Simulation summary

According to r²SCAN on r²SCAN+rVV10 geometries, a surface W atom (bonded to 10 W, and to C of the adsorbate; level with the adsorbate-free surface's top heavy atom; one of 2 alike) beside the adsorbed product of the step Me* → CH2* + H* (earlier: Me is adsorbed alone) on adsorbate-free W (110) facet (θ = 0.88 nm⁻²) (remark: the product may have lower forms) has a ground-state Bader charge of W of 0.23 e and a net Bader charge of the core-ionized tungsten atom, core-hole charge included of -0.37 e.